{"compound": "FeAl (iron monoaluminide)", "space_group": "#221", "system": "decohesion between adjacent (211) planes, both surfaces Fe–Al terminated, initial interplanar distance 1.16 Å at the cleavage plane", "method": "r2SCAN", "remark": "not checked against measurements; a lower, probably false magnetic state was set aside", "rigid work of separation (both faces together, unrelaxed) [J/m²]": 6.15, "peak traction (in rigid separation) [GPa]": 38.5, "opening at the peak traction [Å]": 0.6, "rigid work of separation per broken bond [eV]": 0.47}
{"compound": "Al2O3", "space_group": "R-3c", "system": "cleavage on the (01-11) plane, corundum-type structure, a corrugated cut whose sides interlock by 0.44 Å, with O outermost on both sides", "method": "r2SCAN", "remark": "not checked against measurements; this cut was chosen for its relaxed work, and a flat one may break fewer bonds", "rigid work of separation (both faces together, unrelaxed) [J/m²]": 6.66, "peak traction (in rigid separation) [GPa]": 49.4, "opening at the peak traction [Å]": 0.45, "rigid work of separation per broken bond [eV]": 1.92}
{"compound": "TaN (tantalum nitride)", "space_group": "#225", "system": "decohesion between adjacent (110) planes, both surfaces Ta–N terminated, initial interplanar distance 1.55 Å at the cleavage plane", "method": "r2SCAN", "remark": "not checked against measurements; in r2SCAN the structure is unstable, or nearly so, even before it's strained; r2SCAN probably overstates the clean faces' magnetism; the slab has begun to turn into another phase", "rigid work of separation (both faces together, unrelaxed) [J/m²]": 4.92, "rigid work of separation per broken bond [eV]": 1.05}
{"compound": "LiNbO3 (lithium niobate)", "space_group": "#161", "system": "decohesion between adjacent (10-11) planes, LiNbO3 prototype, corrugated fracture plane with 0.60 Å of interlocking, O termination on both faces", "method": "PBEsol on rescaled r2SCAN geometries", "remark": "not checked against measurements; may depend on the slab's thickness; this cut was chosen for its relaxed work, and a flat one may break fewer bonds", "rigid work of separation (both faces together, unrelaxed) [J/m²]": 4.38}